Calculated properties

tetragonal PbZnCuAgTe₄ in I4̄, no. 82 was studied in AM05, where its density of states within about 0.2 eV of the Fermi level equals 0.340 states/eV per atom. orthorhombic GaCuNi in Amm2, no. 38 was studied in rVV10, where its density of states within about 0.2 eV of the Fermi level equals 0.398 states/eV per atom. tetragonal CuZrHf₂ in P4/mmm, no. 123 was studied in rMGGAC (remark: doubtful: the run may have ended in a false, metastable or unconverged electronic or spin state), where its density of states within about 0.2 eV of the Fermi level equals 0.711 states/eV per atom and its mean Fermi velocity equals 2.669 10⁵ m/s. hexagonal AgCa₃ in P6̄m2, no. 187 (in the unit cell of Ca₃Mg) was studied in LDA, where its density of states within about 0.2 eV of the Fermi level equals 0.841 states/eV per atom and its mean Fermi velocity equals 3.757 10⁵ m/s. orthorhombic Ag₃Sb in Pmmn, no. 59 (+1.5% equibiaxial strain in (010)) was studied in HISS+SOC, where its density of states within about 0.2 eV of the Fermi level equals 0.111 states/eV per atom, its energy relative to the unstrained cell equals 2.724 meV/atom and its mean in-plane stress, positive in tension equals 1.479 GPa. Within r2SCAN+SOC, monoclinic AuGeAs₂ in C2/m, no. 12 (at a pressure of 10 GPa) is found to have a density of states within about 0.2 eV of the Fermi level of 0.313 states/eV per atom and a mean Fermi velocity of 9.504 10⁵ m/s. Within SCAN+rVV10, Mo4AlSnC2 in P-6m2 is found to have a density of states within about 0.2 eV of the Fermi level of 0.658 states/eV per atom. Within LDA, HfW2VC4 in I4/mmm is found to have a density of states within about 0.2 eV of the Fermi level of 0.498 states/eV per atom. orthorhombic RuIrW₂ in Cmmm, no. 65 was studied in GGA-PBEsol, where its density of states within about 0.2 eV of the Fermi level equals 0.755 states/eV per atom, its shear modulus (Hill average) equals 174.1 GPa, its Young's modulus (Hill average) equals 447.5 GPa, its Drude plasma energy (mean over directions) equals 7.889 eV, its resistivity times mean free path, ρλ (mean over directions) equals 5.710 10⁻¹⁶ Ω m² and its Poisson's ratio (Hill average) equals 0.285. Within HSE, Zr2WN3 in P-3m1 is found to have a density of states within about 0.2 eV of the Fermi level of 0.387 states/eV per atom. Within HSE, YScCTe in P-3m1 is found to have a density of states within about 0.2 eV of the Fermi level of 0.108 states/eV per atom. Within optPBE-vdW, Pt2Se3Te in P3m1 (-2% uniaxial strain along [1-100]) is found to have a density of states within about 0.2 eV of the Fermi level of 0.293 states/eV per atom, an energy relative to the unstrained cell of 2.825 meV/atom and a uniaxial stress, positive in tension of -1.925 GPa.